Within r2SCAN+SOC, cubic tantalum (Im-3m, No. 229) (ε = +2.4% along [111], all other strain components zero) is found to have a basal-plane ρλ of 4.504 10⁻¹⁶ Ω m², a ρλ along the c-axis of 4.437 10⁻¹⁶ Ω m², a strain energy of 9.376 meV/atom and an applied uniaxial stress (σ > 0 for tension) of 6.977 GPa.
Within DFT (PBEsol), tetragonal B2BaCPt2 (I4/mmm, No. 139) is found to have a basal-plane ρλ of 27.89 10⁻¹⁶ Ω m², a ρλ along the c-axis of 24.55 10⁻¹⁶ Ω m², a Poisson's ratio ν_H in the Hill approximation of 0.322, a v_L (polycrystal) of 4.865 km/s, a S-wave velocity of the polycrystalline material of 2.494 km/s and a Debye characteristic temperature from elastic data of 346.0 K.
tetragonal W-Ir-Ni compound W2IrNi (P4/mmm, No. 123) was studied in DFT (r2SCAN), where its basal-plane ρλ equals 8.852 10⁻¹⁶ Ω m² and its ρλ along the c-axis equals 14.18 10⁻¹⁶ Ω m².
tetragonal Rh-Pt-Zn compound RhPt2Zn3 (P4/mmm, No. 123) was studied in DFT (PBEsol), where its basal-plane ρλ equals 15.13 10⁻¹⁶ Ω m², its ρλ along the c-axis equals 22.02 10⁻¹⁶ Ω m² and its Poisson's ratio ν_H in the Hill approximation equals 0.381.
Within DFT (r2SCAN), tetragonal Au-Cu-Zn-Al compound AuCuZnAl (P4mm, No. 99) is found to have a basal-plane ρλ of 10.35 10⁻¹⁶ Ω m² and a ρλ along the c-axis of 12.21 10⁻¹⁶ Ω m².
Within DFT (PBEsol), tetragonal Zr-Au compound Zr3Au (P4/mmm, No. 123) (at the lattice parameters of Nb3Au) is found to have a basal-plane ρλ of 6.276 10⁻¹⁶ Ω m² and a ρλ along the c-axis of 10.00 10⁻¹⁶ Ω m².
Within DFT-LDA, silver ((111) in-plane biaxial strain of +1.5%) is found to have a basal-plane ρλ of 8.683 10⁻¹⁶ Ω m² and a ρλ along the c-axis of 8.477 10⁻¹⁶ Ω m².
Ni3AuSn2 (P6/mmm) was studied in DFT (PBEsol), where its basal-plane ρλ equals 20.67 10⁻¹⁶ Ω m², its ρλ along the c-axis equals 9.374 10⁻¹⁶ Ω m², its Poisson's ratio ν_H in the Hill approximation equals 0.328, its v_L (polycrystal) equals 4.483 km/s, its S-wave velocity of the polycrystalline material equals 2.267 km/s and its Debye characteristic temperature from elastic data equals 298.1 K.
tetragonal Y-Sc-Pd compound YSc2Pd3 (P4/mmm, No. 123) was studied in DFT (PBEsol), where its basal-plane ρλ equals 8.839 10⁻¹⁶ Ω m², its ρλ along the c-axis equals 9.152 10⁻¹⁶ Ω m², its Poisson's ratio ν_H in the Hill approximation equals 0.349, its v_L (polycrystal) equals 4.708 km/s, its S-wave velocity of the polycrystalline material equals 2.265 km/s and its Debye characteristic temperature from elastic data equals 286.6 K.
rhombohedral calcium iridium gallium silicide CaIrGaSi (R3m, No. 160) was studied in DFT (r2SCAN), where its basal-plane ρλ equals 10.64 10⁻¹⁶ Ω m² and its ρλ along the c-axis equals 16.10 10⁻¹⁶ Ω m².
Lu2ZrInO (P4/mmm) was studied in DFT (PBEsol), where its basal-plane ρλ equals 14.14 10⁻¹⁶ Ω m², its ρλ along the c-axis equals 17.57 10⁻¹⁶ Ω m², its Poisson's ratio ν_H in the Hill approximation equals 0.337, its v_L (polycrystal) equals 4.024 km/s, its S-wave velocity of the polycrystalline material equals 1.997 km/s and its Debye characteristic temperature from elastic data equals 250.9 K.
Within DFT (PBEsol), RuCuAl4 (R-3m) is found to have a basal-plane ρλ of 9.439 10⁻¹⁶ Ω m², a ρλ along the c-axis of 22.89 10⁻¹⁶ Ω m², a Poisson's ratio ν_H in the Hill approximation of 0.314, a v_L (polycrystal) of 6.117 km/s, a S-wave velocity of the polycrystalline material of 3.187 km/s and a Debye characteristic temperature from elastic data of 419.5 K.
Within DFT (PBEsol), tetragonal Sr-Ag-Pt-Sn compound SrAgPt2Sn (I-4m2, No. 119) is found to have a basal-plane ρλ of 13.67 10⁻¹⁶ Ω m², a ρλ along the c-axis of 14.67 10⁻¹⁶ Ω m², a Poisson's ratio ν_H in the Hill approximation of 0.396, a v_L (polycrystal) of 3.459 km/s, a S-wave velocity of the polycrystalline material of 1.436 km/s and a Debye characteristic temperature from elastic data of 173.6 K.
tetragonal Ru-Pt-Cd compound RuPt2Cd (P4/mmm, No. 123) was studied in DFT (r2SCAN), where its basal-plane ρλ equals 7.117 10⁻¹⁶ Ω m² and its ρλ along the c-axis equals 27.92 10⁻¹⁶ Ω m².
HfBe2 (P6/mmm) was studied in DFT (r2SCAN), where its basal-plane ρλ equals 10.72 10⁻¹⁶ Ω m² and its ρλ along the c-axis equals 6.873 10⁻¹⁶ Ω m².
rhombohedral La-Mg-Au-Ag compound LaMgAuAg (R3m, No. 160) was studied in DFT (r2SCAN), where its basal-plane ρλ equals 10.05 10⁻¹⁶ Ω m² and its ρλ along the c-axis equals 20.44 10⁻¹⁶ Ω m².
Ba2AuCuP2 (P-6m2) was studied in DFT (PBEsol), where its basal-plane ρλ equals 42.68 10⁻¹⁶ Ω m², its ρλ along the c-axis equals 115.0 10⁻¹⁶ Ω m², its Poisson's ratio ν_H in the Hill approximation equals 0.275, its v_L (polycrystal) equals 4.081 km/s, its S-wave velocity of the polycrystalline material equals 2.275 km/s and its Debye characteristic temperature from elastic data equals 262.5 K.
Within DFT (PBEsol), tetragonal yttrium hafnium zirconium nitride YHfZr2N (P4/mmm, No. 123) is found to have a basal-plane ρλ of 9.754 10⁻¹⁶ Ω m², a ρλ along the c-axis of 12.36 10⁻¹⁶ Ω m², a Poisson's ratio ν_H in the Hill approximation of 0.287, a v_L (polycrystal) of 5.047 km/s, a S-wave velocity of the polycrystalline material of 2.759 km/s and a Debye characteristic temperature from elastic data of 342.6 K.
Within DFT (r2SCAN), rhombohedral barium copper silicide Ba2CuSi (R3m, No. 160) is found to have a basal-plane ρλ of 25.55 10⁻¹⁶ Ω m² and a ρλ along the c-axis of 68.52 10⁻¹⁶ Ω m².
tetragonal magnesium copper boride MgCu2B2 (I4/mmm, No. 139) was studied in DFT (PBEsol) (remark: doubtful: two programs disagree under PBEsol), where its basal-plane ρλ equals 10.85 10⁻¹⁶ Ω m².
tetragonal Rh-Cu-Al compound Rh2CuAl (P4/mmm, No. 123) (at the lattice parameters of Ni2CuAl) was studied in DFT (r2SCAN), where its basal-plane ρλ equals 5.855 10⁻¹⁶ Ω m² and its ρλ along the c-axis equals 6.349 10⁻¹⁶ Ω m².
ScAu2Sn (P4/mmm) was studied in DFT (r2SCAN), where its basal-plane ρλ equals 13.23 10⁻¹⁶ Ω m² and its ρλ along the c-axis equals 6.398 10⁻¹⁶ Ω m².
tetragonal Hf-Zr-Sn compound HfZrSn (I4mm, No. 107) was studied in DFT (r2SCAN), where its basal-plane ρλ equals 42.04 10⁻¹⁶ Ω m² and its ρλ along the c-axis equals 19.81 10⁻¹⁶ Ω m².
Within DFT (PBEsol), tetragonal Ba-Zn-Ga-Sn compound BaZnGaSn2 (I-4m2, No. 119) is found to have a basal-plane ρλ of 20.18 10⁻¹⁶ Ω m², a ρλ along the c-axis of 87.99 10⁻¹⁶ Ω m², a Poisson's ratio ν_H in the Hill approximation of 0.290, a v_L (polycrystal) of 3.477 km/s, a S-wave velocity of the polycrystalline material of 1.891 km/s and a Debye characteristic temperature from elastic data of 211.8 K.
Within DFT (r2SCAN), hexagonal yttrium gold phosphide YAuP (P-6m2, No. 187) is found to have a basal-plane ρλ of 16.23 10⁻¹⁶ Ω m² and a ρλ along the c-axis of 13.29 10⁻¹⁶ Ω m².
PdSe (P42/mmc) (at 3 GPa) was studied in DFT (PBEsol), where its basal-plane ρλ equals 77.29 10⁻¹⁶ Ω m² and its ρλ along the c-axis equals 39.12 10⁻¹⁶ Ω m².
L10 PdPt was studied in SOGGA, where its basal-plane ρλ equals 3.854 10⁻¹⁶ Ω m², its ρλ along the c-axis equals 4.148 10⁻¹⁶ Ω m² and its ΔE relative to the CuPt-type structure equals 6.52 meV/atom.
tetragonal Au-Ni-In compound Au2NiIn (I-4m2, No. 119) was studied in DFT (r2SCAN), where its basal-plane ρλ equals 11.57 10⁻¹⁶ Ω m² and its ρλ along the c-axis equals 7.737 10⁻¹⁶ Ω m².
Within DFT (PBEsol), La3GeS2 (P-3m1) is found to have a basal-plane ρλ of 26.15 10⁻¹⁶ Ω m², a ρλ along the c-axis of 22.18 10⁻¹⁶ Ω m², a Poisson's ratio ν_H in the Hill approximation of 0.275, a v_L (polycrystal) of 4.636 km/s, a S-wave velocity of the polycrystalline material of 2.582 km/s and a Debye characteristic temperature from elastic data of 287.9 K.
Ni2CuAl (I4/mmm) was studied in r2SCAN+rVV10, where its basal-plane ρλ equals 14.20 10⁻¹⁶ Ω m², its ρλ along the c-axis equals 5.995 10⁻¹⁶ Ω m² and its ΔE (vs. P4/mmm phase) equals 7.60 meV/atom.
Within DFT (PBEsol), tetragonal Sc-Ru-Ni compound Sc3Ru2Ni (P4/mmm, No. 123) is found to have a basal-plane ρλ of 15.85 10⁻¹⁶ Ω m², a ρλ along the c-axis of 13.07 10⁻¹⁶ Ω m², a Poisson's ratio ν_H in the Hill approximation of 0.309, a v_L (polycrystal) of 5.669 km/s, a S-wave velocity of the polycrystalline material of 2.979 km/s and a Debye characteristic temperature from elastic data of 396.4 K.
Within DFT (PBEsol), rhombohedral Zn-Ga compound ZnGa (R-3m, No. 166) is found to have a basal-plane ρλ of 6.086 10⁻¹⁶ Ω m² and a ρλ along the c-axis of 10.20 10⁻¹⁶ Ω m².